DFT results

MoS (Cm) was studied in r2SCAN+rVV10, where its atomic volume equals 17.1 Å³ per atom. tetragonal CoPd5ZnS2 (#119) was studied in r2SCAN meta-GGA, where its bulk elastic modulus equals 121 GPa. Within derived from DFT (r2SCAN), tetragonal Li5In2VS8 (#111) is found to have a r²SCAN bandgap before the G₀W₀ correction of 1.86 eV. monoclinic WSbO5 (#4) was studied in r2SCAN+rVV10, where its formation energy equals -1.99 eV/atom. tetragonal Y2CdS4 (#119) was studied in r2SCAN+rVV10, where its net magnetization equals 0.00 μB per atom. Within r2SCAN meta-GGA, cubic arsenic trioxide (551) is found to have a γ_surf of 0.06 J m-2. The (110) surface of Fe4Ir (I4/m) was studied in r2SCAN meta-GGA, where its γ_surf equals 2.66 J m-2. tetragonal Ba2HfReN5 (#139) was studied in PET-MAD, harmonic, on a structure that the potential relaxed and DFT didn't, where its frequency of the softest zone-centre optic mode with a machine-learning interatomic potential (negative when imaginary) equals 60 cm⁻¹, its maximum phonon frequency at Γ from a machine-learned interatomic potential (no NAC) equals 917 cm⁻¹, its minimum phonon frequency over cell-doubling q-points with a machine-learned interatomic potential (negative values denote imaginary frequencies) equals 48 cm⁻¹, its largest imaginary phonon frequency from a machine-learning potential (given as negative, 0 if none) equals 0 cm⁻¹, its maximum phonon frequency (machine-learning potential) equals 925 cm⁻¹ and its average phonon frequency from a machine-learning interatomic potential equals 322 cm⁻¹. Within r2SCAN+U, orthorhombic ZrV2O5 (#63) is found to have a net magnetization of 0.00 μB per atom. Within r2SCAN+rVV10, monoclinic Bi2CrS4 (#11) (remark: the magnetic order is undecided) is found to have a maximum local magnetic moment of 2.78 μ_B, a spontaneous magnetization of 0.22 T, a Fermi-level spin polarization magnitude of 5 % and an energetic preference for ferromagnetism over the lowest-lying alternative ordering of 0.0 meV per magnetic atom. Within r2SCAN+rVV10, Ni2Ir2S5 (R-3m) is found to have a maximum local magnetic moment of 0.96 μ_B, a spontaneous magnetization of 0.07 T and a Fermi-level spin polarization magnitude of 26 %. A (331)-oriented surface of cubic distrontium germanide (Sr2Ge) (#225) was studied in r2SCAN meta-GGA, where its γ_surf equals 0.57 J m-2. orthorhombic Ca2YP (#62) was studied in r2SCAN meta-GGA, where its atomic volume equals 29.4 Å³ per atom. orthorhombic Ba2FeCrO5 (#26) was studied in r2SCAN+U, where its atomic volume equals 15.6 Å³ per atom. Co4Pd6Pt4Zn (I4/mmm) was studied in DFT (PBEsol), where its formation energy equals -0.11 eV/atom. Within r2SCAN+rVV10, rhombohedral Rb7InGe8Te12 (#146) is found to have an atomic volume of 35.9 Å³ per atom.